Calculated properties

According to LAK on r²SCAN geometries, an In atom (with a share of the trapped electrons; neighbours O at 2.14, 2.20, 2.23 and 2.23 Å; nearest metal Zn at 2.58 Å; 1.97 Å from the defect) at an O vacancy holding one H (charge -1; as H on metal; the missing O was bonded to 1 In, 1 Ga and 1 Zn; nearest metals Zn at 1.6 Å, In at 2.0 Å, Ga at 2.5 Å, Zn at 3.1 Å and Zn at 3.5 Å) in InGaZnO4 (amorphous, quench rate = 270 K/ps) (remark: such values missed their lab check, which had only other elements; a learned potential made the glass; it may ionize in a larger cell; metals trap two of the electrons, and in HSE06 such forms are almost never as stable as charge +1; includes a lasting rearrangement of the glass) has a ¹¹⁵In NMR quadrupolar coupling parameter C_Q of 363 MHz and an electric-field-gradient (EFG) asymmetry η of 0.64.